Simulation summary

A Zn atom (bonded to 5 O; 3.21 Å from the defect) at an O vacancy holding two H (charge 0; as two H on metals; the missing O was bonded to 2 In and 1 Zn; nearest metals In at 2.0 Å, Zn at 2.1 Å, In at 2.1 Å, Zn at 3.6 Å and Zn at 3.6 Å) in underdense amorphous InGaZnO4 of density 5.53 g/cm³ was studied in HSE06 on r2SCAN geometries (remark: such values missed their lab check; a learned potential made the glass), where its quadrupole coupling C_Q of ⁶⁷Zn equals -17.0 MHz.